Simulation summary

A surface Hf atom (bonded to 5 O and F, and to F of the adsorbate; 3.3 Å below the adsorbate-free surface's top heavy atom) beside intact adsorbed MoF6 on a-HfO2 (6.7 F/nm²) (adsorbed at an areal density of 0.84/nm²) was studied in PBEsol ΔSCF on r2SCAN+rVV10 geometries (remark: its lab check passed, but had no case like this; one small patch, and a learned potential made the glass; the surface is metastable, as it has a lower form; its calibration, in a metal, may not carry over; a bond of the surface opens; less sure for a transition metal in a compound), where its Hf 4f7/2 core-level binding energy (CLBE, from the surface's pre-adsorption vacuum level, aligned to one measured peak) equals 22.03 eV.